First-principles data

* a-InGaZnO4 model prepared by cooling at 270 K/ps, O atom (of a hydroxyl; neighbours Ga at 1.85 Å (which has 4 O), In at 2.21 Å (5 O); H at 0.967 Å; 0.97 Å from the defect) at interstitial H (charge +1; as a hydroxyl; nearest metals Ga at 2.5 Å, In at 2.7 Å, Zn at 3.0 Å, In at 3.2 Å and Ga at 3.6 Å): r²SCAN (remark: not checked against measurements; a learned potential made the glass; without the cell's charged background, about 0.2 eV higher per unit of positive charge; with the core hole its sign may differ) initial-state ΔBE(O 1s) vs. the O mean in the defect-free film 1.10 eV, defect-induced initial-state shift in the O 1s binding energy of the same atom 1.70 eV
* amorphous In-Ga-Zn-O (In:Ga:Zn = 3:1:1), O atom (bonded to 2 In and 1 Ga; 3.94 Å from the defect) at interstitial H (charge +1; as a hydroxyl; nearest metals In at 2.6 Å, Zn at 2.7 Å, In at 2.7 Å, Ga at 2.7 Å and In at 2.8 Å): r²SCAN (remark: not checked against measurements; a learned potential made the glass; without the cell's charged background, about 0.2 eV higher per unit of positive charge; with the core hole its sign may differ) initial-state ΔBE(O 1s) vs. the O mean in the defect-free film 0.08 eV, defect-induced initial-state shift in the O 1s binding energy of the same atom 0.04 eV